Simulation summary

LDA run on rutile TiO2 with 1 Al for Ti and 1 F for O in 8 formula units, lowest arrangement found, (110) film clamped to the lattice of MoO2, space group P1, the ideal rutile cell's axes a ≤ b (remark: the same calculation in PBEsol on the r2SCAN+rVV10 structure missed its lab check) finished: optical permittivity along a = 5.81, optical permittivity along b = 5.76, optical permittivity along c = 7.17
RPBE run on YNi2Ge2 (I4/mmm) (remark: not checked against measurements) finished: Fermi surface area summed over both spins = 26.7 Å⁻², mean Fermi velocity = 5.05 ×10⁵ m/s, density of states at the Fermi level = 0.674 states/(eV atom)
ωB97M-V/SMD//B3LYP-D4 with 12 explicit outer waters run on aqueous-phase [Ni(NH3)6]2+, triplet state, octahedral geometry finished: total intrinsic atomic orbital charge on the outer waters = 0.22 e
ωB97X-D3(BJ) run on gaseous Ti(CH2SiMe3)Cl3⁻, doublet, anion of: trichloro(trimethylsilylmethyl)titanium finished: lowest Hirshfeld spin population on one Cl atom = 0.02, highest Hirshfeld spin population on one Cl atom = 0.03
r²SCAN run on Cl at the coincidence interface of Ru(0001) with Al-terminated α-Al2O3(0001), solute coverage 1 atom per 0.76 nm², 3:1 coincidence cell, 30° rotation, Al2O3 strained -1.6% and -1.6% (remark: not checked against measurements; an idealized interface, with no sites tried inside the Al2O3; the cell's two interfaces act on each other across the thin layer; a lower structure may exist) finished: free-surface segregation energy from a substitutional site in bulk Ru (negative if bound) (solute on the Al2O3 fracture surface) = -4.41 eV
DD-r²SCAN run on beta-Si3N4 (P6_3/m), Mg on the Si site neighboring O in an interstitial position, ground-state configuration in each charge state (remark: the supercell may bias an open shell's anisotropy; not checked against measurements) finished: lowest principal value of the elastic dipole (positive if it expands the crystal) (charge -1, Fermi level at the valence band top) = 16.0 eV, middle principal value of the elastic dipole (positive if it expands the crystal) (charge -1, Fermi level at the valence band top) = 20.0 eV, highest principal value of the elastic dipole (positive if it expands the crystal) (charge -1, Fermi level at the valence band top) = 24.5 eV
r²SCAN-D4//PBE0-D3(BJ) run on gas-phase reaction Ru(EtCp)Et(CO)2 → Ru(EtCp)Et(CO) + CO (remark: this method missed its lab check) finished: bond dissociation enthalpy at 298 K = 172.5 kJ/mol
scalar-relativistic Hartree-Fock run on an isolated pair of neutral Ne and W atoms, lowest electronic state found, relative to the separate atoms (remark: not checked against measurements; lacks spin-orbit coupling, which matters here) finished: interaction energy (1.4 Å apart) = 15.56 eV, interaction energy (1.5 Å apart) = 10.33 eV, interaction energy (1.6 Å apart) = 7.032 eV, interaction energy (1.8 Å apart) = 3.581 eV, interaction energy (2 Å apart) = 1.866 eV, interaction energy (2.2 Å apart) = 1.051 eV
PBEsol on HSE06 geometries run on diamond cubic Si (Fd-3m), Al substitutional neighboring a Ga substitutional, charge -1, spin 1/2, about C3v symmetry, nucleus: Si with 3 Si at 2.34 to 2.35 Å and 1 Al at 2.41 Å, 4.04 Å from the atom with the most spin, mean of 3 alike (remark: the isotropic part lacks core polarization) finished: isotropic ²⁹Si hyperfine coupling a = -7.09 MHz, axial ²⁹Si hyperfine coupling b (A∥ = a + 2b) = -2.70 MHz
HSE06 run on monoclinic HfO2, Ti on the Hf site neighboring interstitial O, ground-state configuration in each charge state (remark: not checked against measurements) finished: change in formation energy at a hydrostatic volume change of -1.5% (charge 0) = -69 meV, change in formation energy at a hydrostatic volume change of +1.5% (charge 0) = 54 meV, change in formation energy at -2% biaxial strain in the (001) plane (charge 0) = -169 meV, change in formation energy at +2% biaxial strain in the (001) plane (charge 0) = 143 meV, change in formation energy at -1% strain under uniaxial stress along [100] (charge 0) = -63 meV, change in formation energy at +1% strain under uniaxial stress along [100] (charge 0) = 64 meV
HSE06 on r²SCAN geometries run on amorphous In-Ga-Zn oxide (In:Ga:Zn = 2:2:1), O atom (bonded to 1 In and 2 Ga; 2.82 Å from the defect) at interstitial H (charge -1; as H on metal; nearest metals Ga at 1.6 Å, Ga at 2.4 Å, Zn at 2.5 Å, Zn at 3.0 Å and In at 3.5 Å) (remark: such values missed their lab check; a learned potential made the glass; usually not the lowest form at this charge; includes a lasting rearrangement of the glass) finished: quadrupole coupling C_Q of ¹⁷O = 5.92 MHz
PBEsol + Boltzmann transport run on bcc W(110) under a thin melt-quenched Ta layer, film areal density 28×10¹⁴ cm⁻², averaged over 2 structural models, A = 114 Å² (remark: the same calculation in r2SCAN missed its lab check; a learned potential made the layer; so thin a layer can crystallize, which makes the result depend on the cell; the samples are probably one ordered structure) finished: diffuseness 1 - p of electron scattering (share of drift momentum lost, 0 if specular) = 0.032, added resistivity times thickness per surface of a thick film (averaged over current directions) = 0.43 μΩ cm nm, added resistivity times thickness per surface of a thick film (current along [001]) = 0.34 μΩ cm nm, added resistivity times thickness per surface of a thick film (current along [1-10]) = 0.52 μΩ cm nm
PBE0-D3(BJ)/SMD//B3LYP-D4 run on the aqueous cleavage of the P-O bond of PO(OH)2-OSi(OH)3 (a cluster model of phosphosilicate glass) by H3PO4, 3 further explicit waters, etchant at 1 mol/L, direct path with no adduct (remark: this method missed its lab check; the change with temperature is unreliable) finished: log10 of the Eyring rate per bond in s⁻¹ (80 °C, 1 mol/L of etchant) = -9.8, log10 of the Eyring rate per bond in s⁻¹ (160 °C, 1 mol/L of etchant) = -6.2
r²SCAN+rVV10 run on amorphous Al2O3 with 7.2 OH/nm², reaction [C4H12NSi]* + Ru(tmm)(CO)3 → [C4H12NSi]Ru(tmm)(CO)2* + CO (Ru(tmm)(CO)3 = tricarbonyl(trimethylenemethane)ruthenium) at a full inhibitor layer of bis(dimethylamino)dimethylsilane (bound by SiMe2(NMe2)2 + H* → SiC4H12N* + C2H7N; 1.8 per nm²), 1.11 nm² periodic slab model (remark: not checked against measurements; an unconfirmed saddle; one patch of a glass that a learned potential made; the slab has a lower form) finished: transition-state energy (relative to the separated reactants) = 1.55 eV, activation barrier (from the adsorbed state) = 2.09 eV
B2GP-PLYP-D3(BJ)//ωB97X-D3(BJ) run on gas-phase dissociative electron attachment e⁻ + SiH3Et → SiH3⁻ + C2H5 (remark: not checked against measurements) finished: thermochemical threshold energy at 0 K = 2.27 eV
rev-vdW-DF2 on r²SCAN+rVV10 geometries run on one Xe atom on free-standing pristine graphene, at the transition state for passing through (remark: bonds of the sheet break open; the spin state depends on the k-mesh) finished: net spin moment = 0.00 μB, size of the largest atomic moment that opposes the main one (in its PAW sphere) = 0.18 μB, size of the largest atomic moment (in its PAW sphere) = 0.30 μB
PBE0-D3(BJ)//ωB97X-D3(BJ) run on the gas-phase dissociative ionization e⁻ + HOCH2CH2OH → CH2OH⁺ + CH2OH + 2 e⁻, parent molecule: ethylene glycol finished: thermochemical threshold energy at 0 K = 11.08 eV
DD-RSH-CAM + a hydrogenic model with r²SCAN's band mass run on wurtzite CdSe (P63mc), interstitial Mg (remark: a lower state may be missing; spin-orbit coupling matters here, and is left out; this method missed its lab check) finished: transition level above valence band (+2/+1) = 2.04 eV, transition level below conduction band (+2/+1) = 0.07 eV, transition level above valence band (+1/0) = 2.09 eV, transition level below conduction band (+1/0) = 0.02 eV
r²SCAN+rVV10 run on H-terminated 4H-SiC(0001) (one H per surface Si atom), gain peak (mostly the Si-H stretch of SiH bonded to three C) in the infrared difference spectrum (after less before, reacting groups only, field normal to the surface, 20 cm-1 line width) of the step Si-H* + SiMe3(NMe2) → Si-SiMe3* + HNMe2, slab model with a cell area of 1.0 nm² (remark: not checked against measurements; the product may have lower forms) finished: infrared intensity gained (per cell, as that of one line of the same height) = 15 km/mol
ωB97M-V//ωB97X-D3(BJ) run on gas-phase dissociation MoCp(OMe)2 → MoCp(OMe) + OCH3 (remark: not checked against measurements) finished: bond dissociation energy at 0 K = 3.26 eV
r²SCAN run on near-interface Si dangling bond with two Si and one O back-bonds at SiO2 on Si-strained Si0.75Ge0.25(001), 0.7 Å into the Si0.75Ge0.25 from interface 2, total charge +1, reaction: among the atoms of Si-H + H on an anion, a step that breaks O-H and forms H-H (remark: one path at one site in one model; the H2 is bound to the site; the same calculation in HSE06 missed its lab check) finished: energy of the initial state relative to the neutral dangling bond alone, H2 in the gas and a hole at the valence edge of Si0.75Ge0.25 = 0.31 eV, energy of the final state relative to the neutral dangling bond alone, H2 in the gas and a hole at the valence edge of Si0.75Ge0.25 = 0.39 eV
r²SCAN+rVV10 run on Hf(OEt)4 adsorbed on bare W(110), non-dissociative adsorption, θ = 0.67 nm⁻² finished: shortest bond from adsorbate Hf to surface W = 2.78 Å, shortest bond from adsorbate O to surface W = 2.08 Å, largest change in Hf-O bond length on adsorption = 0.218 Å, largest change in C-O bond length on adsorption = 0.037 Å
PBE0-D3(BJ) on r²SCAN+rVV10 geometries run on phosphosilicate glass (PSG) with P:Si = 1:8 (Si32P4O74 model), reaction P=O + NH3 → P(NH2)-OH of one molecule with one P=O bond, for a typical P=O bond of 1.46 Å, d(P–O) = 1.46, 1.55, 1.57, 1.58 Å at the attacked P, doubly bonded O coordinated to 1 P (remark: barely checked against measurements; the glass is a bond-switching model; probably about 0.2 eV too low, to judge by coupled cluster on molecules) finished: transition-state energy (relative to the free gas and the empty glass) = 1.59 eV
LAK on r²SCAN geometries run on amorphous In-Ga-Zn-O (In:Ga:Zn = 2:1:1), In atom (neighbours O at 2.07, 2.08, 2.12 and 2.25 Å; nearest metal Ga at 2.96 Å; 2.14 Å from the defect) with the most spin in its sphere at an O vacancy (charge +1; the missing O was bonded to 2 In and 1 Ga; nearest metals Ga at 1.8 Å, In at 2.1 Å, In at 2.4 Å, In at 2.8 Å and Ga at 3.4 Å) (remark: a learned potential made the glass; this form is never the stable one in HSE06) finished: net s spin on the atom (in its PAW sphere) = 0.068 electrons, net p spin on the atom (in its PAW sphere) = 0.072 electrons, net d spin on the atom (in its PAW sphere) = 0.008 electrons
r²SCAN run on Al at the Σ = 9 (221)[1-10] symmetric tilt grain boundary in fcc Cu, 1.3 at/nm² of solute (remark: this method missed its lab check; the solute's site lies off the boundary plane) finished: segregation energy from its most stable site in bulk Cu (negative if bound) (most stable site) = -0.02 eV
ωB97M-V//ωB97X-D3(BJ) run on gas-phase reaction Hf(N(CH3)2)3Cp + SiH3NHSiH3 → Hf(N(SiH3)2)(N(CH3)2)2Cp + HN(CH3)2, second reactant: a molecular model of an imide bridge; surface modeled: silicon nitride (remark: not checked against measurements) finished: activation enthalpy at 298 K (from separated reactants, singlet path) = 8.4 kJ/mol
PBEsol run on O-deficient, La-doped monoclinic Hf0.5Zr0.5O2 (P21/c), 6.25% of cation sites holding La and 1.56% of O sites empty for charge neutrality, coherent with the (001) plane of the polar phase at -3% biaxial strain, in its own most stable orientation, one SQS supercell (Hf15Zr15La2O63) (remark: not checked against measurements) finished: energy relative to the polar Pca21 film = -15.4 meV per formula unit
harmonic transition-state theory on RPBE//rev-vdW-DF2 run on AlH2(N(CH3)3)(a) → AlH(N(CH3)3)(a) + H(a) on NiAl (110) with Al/Ni termination finished: log10 of the forward rate constant in s⁻¹ (200 °C) = 11.9, log10 of the forward rate constant in s⁻¹ (300 °C) = 12.2, log10 of the forward rate constant in s⁻¹ (400 °C) = 12.3, log10 of the backward rate constant in s⁻¹ (300 °C, per site at unit coverages) = 11.5
r²SCAN-D4//PBE0-D3(BJ) run on gas-phase reaction AlMe2(OiPr) + HF → AlMeF(OiPr) + CH4 finished: reaction enthalpy at 298 K = -194.7 kJ/mol
r²SCAN run on amorphous In-Ga-Zn-O (In:Ga:Zn = 4:2:3), In atom (neighbours O at 2.05, 2.13, 2.14 and 2.34 Å; H at 1.77 Å; nearest metal Ga at 3.16 Å; 1.77 Å from the defect) at an O vacancy holding two H (charge 0; as two H on metals; the missing O was bonded to 3 In; nearest metals In at 2.0 Å, In at 2.2 Å, In at 2.3 Å, Ga at 3.0 Å and Zn at 3.1 Å) (remark: such values missed their lab check, which had only other elements; a learned potential made the glass) finished: quadrupole coupling C_Q of ¹¹⁵In = -148 MHz, field-gradient asymmetry η = 0.46
r²SCAN+rVV10 run on hexagonal GaN (layered, basal planes fixed flat) with site occupancies of 4.17% Mg (cation) and 4.17% O (anion), stress-free, Ga46Mg2N46O2 SQS supercell, one configuration finished: mean Bader charge of Ga = 1.71 e, mean Bader charge of Mg = 1.72 e, mean Bader charge of N = -1.72 e, mean Bader charge of O = -1.44 e
RPBE//rev-vdW-DF2 run on the reaction 3 Rh(CH2CHCH2)3(g) + 4 SiH3N(CH3)2(g) → Rh3Si4(s) + 9 CH3CHCH2(g) + 4 CH3NCH2(g) + 7/2 H2(g) (remark: this method missed its lab check, putting depositions too far uphill) finished: electronic reaction energy = -7.23 eV, reaction free energy with each gas at 1 bar (200 °C) = -14.60 eV, reaction free energy with each gas at 1 bar (300 °C) = -16.07 eV, reaction free energy with each gas at 1 bar (400 °C) = -17.53 eV